Simulation summary

tetragonal germanium arsenide was studied in r²SCAN, where its volume equals 20 Å³ per atom.
InMoO4F (C2/m) (ε_[001] = -1.5%, uniaxial) was studied in GGA-PBEsol, where its volume equals 17 Å³ per atom.